DFT results

non-crystalline InGaZnO₄ formed by cooling at 3 kelvin per picosecond, O atom (of a hydroxyl; neighbours Ga at 1.87 Å (which has 4 O), Zn at 2.01 Å (4 O); H at 0.969 Å; 0.97 Å from the defect) at interstitial H (charge -1; as a hydroxyl; nearest metals Ga at 2.4 Å, Zn at 2.5 Å, Zn at 2.9 Å, Zn at 2.9 Å and Ga at 3.1 Å)
functional: r²SCAN ΔSCF
remark: a learned potential made the glass; metals trap two of the electrons, and in HSE06 such forms are almost never as stable as charge +1; without the cell's charged background, about 0.2 eV higher per unit of positive charge
O 1s binding energy relative to the average for oxygen in the defect-free film: 1.79 eV